Calculated properties

Q: What does DFT (r2SCAN) give for rhombohedral As1 Cu1 Ge1 S1 (R3m, #160)?
A: The modulus of rigidity is 40 GPa and the Young's modulus is 101 GPa.

Task: estimate the DFT (r2SCAN) result for cubic Rh7 Si6 Zr4 (Im$\bar{3}$m, #229).
Answer: modulus of rigidity 104 GPa and Young's modulus 267 GPa

Q: What does DFT (r2SCAN) give for Heusler LiNi$_{2}$Ge?
A: The modulus of rigidity is 46 GPa and the Young's modulus is 124 GPa.

Q: What does r2SCAN+rVV10 give for orthorhombic Bi1 C1 Y3 (Cmmm, #65)?
A: The modulus of rigidity is 48 GPa and the Young's modulus is 118 GPa.

Task: estimate the r2SCAN+rVV10 result for orthorhombic ordered Mg$_{0.8}$Zn$_{0.2}$Se (Cmc2$_{1}$, #36).
Answer: modulus of rigidity 18 GPa and Young's modulus 50 GPa

Task: estimate the DFT (r2SCAN) result for orthorhombic As1 K1 O3 (P2$_{1}$2$_{1}$2$_{1}$, #19).
Answer: modulus of rigidity 13 GPa and Young's modulus 32 GPa

Q: What does DFT (r2SCAN) give for orthorhombic Ca1 Mn2 O4 (Pbcm, #57)?
A: The modulus of rigidity is 78 GPa and the Young's modulus is 193 GPa.

Task: estimate the r2SCAN+U result for tetragonal Mg1 O4 V2 (I4$_{1}$/a, #88).
Answer: modulus of rigidity 71 GPa and Young's modulus 187 GPa

Task: estimate the DFT (r2SCAN) result for cubic Mg1 Ru2 Ta1 (Fm$\bar{3}$m, #225).
Answer: modulus of rigidity 96 GPa and Young's modulus 251 GPa

Q: What does DFT (r2SCAN) give for PdAg3 (I4/mmm)?
A: The modulus of rigidity is 35 GPa and the Young's modulus is 96 GPa.

Task: estimate the DFT (r2SCAN) result for tetragonal Ge1 Nd5 Se4 (I4/m, #87).
Answer: modulus of rigidity 42 GPa and Young's modulus 106 GPa

Task: estimate the DFT (r2SCAN) result for tetragonal Cs3 Mo2 N5 (I4$_{1}$, #80).
Answer: modulus of rigidity 15 GPa and Young's modulus 39 GPa

Q: What does DFT (r2SCAN) give for orthorhombic Gd1 Ir1 (Cmcm, #63)?
A: The modulus of rigidity is 35 GPa and the Young's modulus is 96 GPa.

Q: What does DFT (r2SCAN) give for Dy5As4S (I4/m)?
A: The modulus of rigidity is 61 GPa and the Young's modulus is 149 GPa.

Q: What does DFT (r2SCAN) give for brownmillerite-type Ca$_{2}$MnGaO$_{5}$ (Pnma, #62)?
A: The modulus of rigidity is 60 GPa and the Young's modulus is 157 GPa.

Task: estimate the r2SCAN+rVV10 result for CuGa3As2Te2 (P-4m2).
Answer: modulus of rigidity 36 GPa and Young's modulus 91 GPa

Task: estimate the DFT (r2SCAN) result for T2-phase Nb$_{5}$GeB$_{2}$.
Answer: modulus of rigidity 149 GPa and Young's modulus 365 GPa

Q: What does DFT (r2SCAN) give for orthorhombic Br1 In5 Se5 (Pmn2$_{1}$, #31)?
A: The modulus of rigidity is 16 GPa and the Young's modulus is 42 GPa.

Task: estimate the r2SCAN+rVV10 result for tetragonal As2 O1 Sr4 (I4/mmm, #139).
Answer: modulus of rigidity 37 GPa and Young's modulus 90 GPa

Q: What does r2SCAN+U give for CuNi2SeO6 (P1)?
A: The modulus of rigidity is 69 GPa and the Young's modulus is 183 GPa.

Task: estimate the DFT (r2SCAN) result for rhombohedral Lu4 O9 Ra3 (R$\bar{3}$, #148).
Answer: modulus of rigidity 60 GPa and Young's modulus 155 GPa

Q: What does r2SCAN+rVV10 give for KLi2BO3 (Pnma)?
A: The modulus of rigidity is 23 GPa and the Young's modulus is 62 GPa.

Q: What does r2SCAN+U give for monoclinic Fe1 Na4 O3 (Cc, #9)?
A: The modulus of rigidity is 23 GPa and the Young's modulus is 60 GPa.

Q: What does DFT (r2SCAN) give for monoclinic Au1 Bi1 Tl3 (C2/m, #12)?
A: The modulus of rigidity is 7 GPa and the Young's modulus is 20 GPa.

Q: What does r2SCAN+rVV10 give for orthorhombic As2 S5 (Fdd2, #43)?
A: The modulus of rigidity is 8 GPa and the Young's modulus is 21 GPa.

Task: estimate the DFT (r2SCAN) result for rocksalt HfN (Fm$\bar{3}$m, #225).
Answer: modulus of rigidity 166 GPa and Young's modulus 416 GPa
When it is measured, the shear modulus is 141 GPa (isotropic average) and the Young's modulus is 530 GPa (fcc).

Task: estimate the DFT (r2SCAN) result for Sc2InTe (R-3m).
Answer: modulus of rigidity 30 GPa and Young's modulus 77 GPa

Q: What does r2SCAN+rVV10 give for monoclinic S3 Sb1 Te1 (P2$_{1}$/m, #11)?
A: The modulus of rigidity is 17 GPa and the Young's modulus is 43 GPa.

Q: What does DFT (r2SCAN) give for high-BaSi$_{2}$O$_{5}$?
A: The modulus of rigidity is 35 GPa and the Young's modulus is 86 GPa.

Task: estimate the r2SCAN+rVV10 result for tetragonal Ca4 O5 Tl1 (I4/m, #87).
Answer: modulus of rigidity 68 GPa and Young's modulus 170 GPa

Q: What does DFT (r2SCAN) give for rhombohedral Al1 S1 (R3m, #160)?
A: The modulus of rigidity is 16 GPa and the Young's modulus is 40 GPa.

Task: estimate the DFT (r2SCAN) result for monoclinic As4 Ru1 (C2/m, #12).
Answer: modulus of rigidity 76 GPa and Young's modulus 188 GPa